Calculations on the (S_N–Be_Al) defect complex in wurtzite aluminum nitride (charge +1, spin 1/2, about Cs symmetry, nucleus: Al with 4 N at 1.87 to 1.90 Å, 1.9 Å from the atom with the most spin, mean of 2 alike) with PBEsol on HSE06 geometries (remark: the isotropic part lacks core polarization) yield an a_iso(²⁷Al) of -20.5 MHz and a ²⁷Al anisotropic hyperfine constant b (A∥ = a + 2b) of 0.86 MHz.
With PBEsol on HSE06 geometries, we obtain for Zn on Al's site next to Zn on Al's site in alpha-Al2O3 (R-3c) (charge +1, spin 3/2, about C1 symmetry, nucleus: Al with 6 O at 1.83 to 1.98 Å, 1.95 Å from the atom with the most spin) (remark: the ground state is unsure; the isotropic part lacks core polarization) an a_iso(²⁷Al) of -6.96 MHz and a ²⁷Al anisotropic hyperfine constant b (A∥ = a + 2b) of -0.16 MHz.